Computed values

DFT (PBE) predicts that Mo3WSe2Te6 [Pmm2, No. 25] has a computed band gap of 0.65 eV.